At the TASK level, an In vacancy near the pseudomorphic In0.5Ga0.5As/InP(001) interface (5.1 Å into the In0.5Ga0.5As from interface 1, at a site bonded to 4 As) (remark: one site in one model; the same calculation in HSE06 missed its lab check) shows a -2/-3 CTL relative to the In0.5Ga0.5As VBM of 0.56 eV.

According to rev-vdW-DF2 on r2SCAN+rVV10 geometries, single Y atom on freestanding h-BN monolayer with a 21.8° tilt grain boundary of pentagon-heptagon (5-7) pairs containing N-N bonds (remark: not checked against measurements; the highest hop lies on one face, not in the crossing) has a through-sheet diffusion barrier from the deepest site of 3.41 eV.